DFT results

WC gives a (110) slab of Hf3Pd5 [P4/mmm] (t_film = 7.2 Å) a work function of 4.04 eV.
DFT-r2SCAN predicts that a neutral Ga interstitial in In3Ga3AsSb5 [Cm] (36-atom cell) has a density of states within about 0.4 eV of the Fermi level of 0.135 states/eV per atom.
DFT-r2SCAN gives a (110) slab of MgTi2Nb [P4/mmm] (t_film = 9.3 Å) a surface energy of 1.79 J/m².
DFT (LDA) predicts that V_Te^0 (site 3 of 7) in Cd2Hg3Zn2Te7 [Cm] (pure-element reservoirs, 42-atom supercell) (remark: doubtful: it includes the strain energy of another functional's geometry) has a formation energy of 2.19 eV.
r2SCAN+SOC predicts that a (001) slab of LaCuIn2 [Cmcm] (t_film = 10.9 Å) has a work function of 4.07 eV.
r2SCAN+SOC gives MoNiSi [Pnma] a calculated band gap of 0.00 eV.
vdW-DF predicts that Y3Pt2Zn9 [C2/m] has a density of states within about 0.4 eV of the Fermi level of 0.476 states/eV per atom.
r2SCAN+SOC gives Fr3RbAg4 [Pmmm] a density of states within about 0.4 eV of the Fermi level of 0.074 states/eV per atom.